PBEsol ΔSCF on r2SCAN+rVV10 geometries predicts that a C atom (in C7H18NSi, which has no bond to the surface; bonded to 3 H and Si; one of 3 alike) of reacted trimethyl(pyrrolidino)silane (turned into C7H18NSi (with H from the slab, with no bond to the surface)) on amorphous SiO₂ bearing 4.1 OH groups per square nanometer (coverage = 0.69/nm2) (remark: its lab check passed, but had no case like this; one small patch, and a learned potential made the glass; the surface is metastable, as it has a lower form; other products may be lower) has a core-level C 1s binding energy (from the vacuum level of the adsorbate-free surface, calibrated to one measured line) of 290.43 eV.